First-principles data

- hexagonal ordered InGa0.5Al0.5O3 (P-6m2): MACE-MPA-0 (machine-learned potential) V/N 11.6 Å3/atom
- trigonal indium gallium aluminum nitride InGaAl4N6 (P3m1), pressure: 2.5 GPa: PBE0@PBE calculated smallest direct gap 3.323 eV